Relaxed structures from a DFT study of an ordered monolayer of the phosphonic acid C6H7O3P (R-PO(OH)2 → RPO3H* + ½ H2, R = phenyl) on bare Cu(100)

They can include metastable forms, forms that only their symmetry keeps from distorting, and reference structures, such as a clean host or a free molecule. Many lattices were held, and may come from another functional. Learned potentials proposed many of the starting structures, and made any amorphous part.

A slab (12 C, 24 Cu, 12 H, 6 O and 2 P atoms), relaxed in rev-vdW-DF2 with the first 12 atoms held:
56
Lattice="5.035 0 0 0 7.5525 0 0 0 30" pbc="T T F"
Cu 1.259 1.259 1
Cu 3.776 1.259 1
Cu 1.259 3.776 1
Cu 3.776 3.776 1
Cu 1.259 6.294 1
Cu 3.776 6.294 1
Cu 0 0 2.78
Cu 2.518 0 2.78
Cu 0 2.518 2.78
Cu 2.518 2.518 2.78
Cu 0 5.035 2.78
Cu 2.518 5.035 2.78
Cu 1.287 1.252 4.635
Cu 3.751 1.262 4.643
Cu 1.272 3.781 4.612
Cu 3.775 3.778 4.618
Cu 1.271 6.293 4.63
Cu 3.752 6.291 4.627
Cu 5.022 0.015 6.367
Cu 0.003 2.484 6.355
Cu 5.015 5.089 6.371
Cu 2.543 2.509 6.482
Cu 2.529 5.038 6.468
Cu 2.5 7.535 6.539
O 2.419 3.968 8.214
O 0.34 2.552 8.298
O 0.127 5.074 8.353
O 2.471 6.956 8.516
P 0.996 3.873 8.8
H 4.174 2.136 8.89
H 0.071 6.411 8.915
O 4.909 7.385 9.231
O 3.298 1.701 9.288
P 3.387 0.158 9.455
H 3.978 4.874 10.489
C 0.826 3.805 10.597
H 2.602 2.666 11.025
C 4.701 4.383 11.145
H 1.227 6.375 11.1
C 3.079 7.471 11.217
C 1.71 3.124 11.442
H 4.869 1.066 11.659
C 1.978 6.808 11.758
C 4.016 0.522 12.075
C 4.46 4.313 12.516
C 1.449 3.034 12.81
H 3.568 4.787 12.925
C 1.83 6.722 13.146
C 0.312 3.632 13.351
C 3.863 0.435 13.456
H 2.15 2.494 13.45
H 0.966 6.202 13.558
C 2.771 7.302 13.996
H 4.601 0.906 14.108
H 0.116 3.575 14.426
H 2.649 7.23 15.08

A slab (12 C, 28 Cu, 12 H, 6 O and 2 P atoms), relaxed in rev-vdW-DF2 with the first 14 atoms held:
60
Lattice="-7.5525 2.5175 0 -2.5175 -5.035 0 0 0 30" pbc="T T F"
Cu -3.776 -3.776 1
Cu -8.811 -1.259 1
Cu -6.294 -1.259 1
Cu -3.776 -1.259 1
Cu -1.259 -1.259 1
Cu -6.294 1.259 1
Cu -3.776 1.259 1
Cu -7.553 -2.517 2.78
Cu -5.035 -2.518 2.78
Cu -2.518 -2.518 2.78
Cu -7.553 0 2.78
Cu -5.035 0 2.78
Cu -2.518 0 2.78
Cu 0 0 2.78
Cu -3.791 -3.786 4.636
Cu -8.807 -1.26 4.619
Cu -6.281 -1.25 4.623
Cu -6.293 1.255 4.64
Cu -1.275 -1.272 4.658
Cu -3.76 -1.24 4.663
Cu -3.778 1.257 4.653
Cu -7.521 -2.503 6.449
Cu -5.032 -2.495 6.392
Cu -2.537 -2.542 6.441
Cu -5.059 0.024 6.447
Cu -7.55 2.469 6.374
Cu -7.559 0 6.46
Cu -2.485 0.021 6.55
O -7.58 -1.307 8.202
O -2.439 -3.047 8.394
O -5.134 0.506 8.441
O -2.618 0.024 8.557
H -6.161 1.411 8.864
H -3.609 -2.368 8.979
P -8.891 -1.408 9.007
O -6.899 2.139 9.026
O -4.404 -1.747 9.192
P -3.987 -0.218 9.18
H -1.226 -1.303 10.267
H -4.751 -3.491 10.718
C -8.717 -0.907 10.724
C -3.965 0.268 10.913
C -1.176 -2.059 11.056
C -5.486 -3.913 11.405
H -5.698 -0.939 11.413
H -8.662 -2.935 11.486
C -8.652 -1.873 11.739
C -4.919 -0.272 11.792
C -1.128 -1.675 12.396
H -1.146 -0.615 12.652
C -5.43 -3.619 12.768
H -4.642 -2.962 13.145
C -8.611 -1.478 13.077
C -4.858 0.027 13.154
C -8.629 -0.121 13.406
C -3.85 0.862 13.644
H -5.602 -0.401 13.832
H -8.575 -2.238 13.861
H -8.609 0.19 14.454
H -3.795 1.084 14.713

A slab (12 C, 32 Cu, 12 H, 6 O and 2 P atoms), relaxed in rev-vdW-DF2 with the first 16 atoms held:
64
Lattice="-7.5525 5.035 0 -2.5175 -5.035 0 0 0 30" pbc="T T F"
Cu -3.776 -3.776 1
Cu -6.294 -1.259 1
Cu -3.776 -1.259 1
Cu -1.259 -1.259 1
Cu -8.811 1.259 1
Cu -6.294 1.259 1
Cu -3.776 1.259 1
Cu -6.294 3.776 1
Cu -5.035 -2.518 2.78
Cu -2.517 -2.518 2.78
Cu -7.552 0 2.78
Cu -5.035 0 2.78
Cu -2.518 0 2.78
Cu 0 0 2.78
Cu -7.552 2.518 2.78
Cu -5.035 2.518 2.78
Cu -6.273 -1.257 4.625
Cu -3.775 -1.271 4.618
Cu -8.825 1.266 4.608
Cu -6.287 1.266 4.621
Cu -3.77 1.265 4.617
Cu -6.319 3.768 4.619
Cu -3.781 -3.791 4.661
Cu -1.25 -1.247 4.66
Cu -7.548 -0.012 6.343
Cu -2.504 -2.501 6.398
Cu -5.074 0.011 6.433
Cu -2.534 -0.015 6.445
Cu -5.039 2.568 6.384
Cu -5.017 -2.503 6.465
Cu -7.548 2.475 6.472
Cu -7.562 5.008 6.493
O -3.935 0.125 8.194
O -9.537 0.033 8.44
O -7.624 1.816 8.503
O -5.085 -2.756 8.585
O -2.457 -2.505 8.732
O -5.052 2.407 8.689
H -3.449 -2.711 8.817
H -6 2.059 8.791
P -8.975 1.318 9.029
P -3.789 1.441 8.967
H -3.634 -1.029 10.491
C -3.787 1.111 10.731
C -8.888 1.126 10.814
H -0.658 -0.017 10.896
H -7.031 2.219 11.039
C -3.683 -0.204 11.206
H -6.458 -1.824 11.265
C -2.355 -4.615 11.473
C -7.821 1.663 11.549
C -3.858 2.184 11.636
C -3.642 -0.445 12.581
H -3.557 -1.473 12.946
C -9.861 0.262 12.858
C -7.771 1.487 12.934
C -3.823 1.935 13.008
H -0.589 -0.286 13.365
C -3.712 0.622 13.479
H -6.928 1.894 13.498
C -8.791 0.791 13.588
H -6.395 -2.263 13.709
H -3.679 0.433 14.555
H -8.753 0.658 14.672
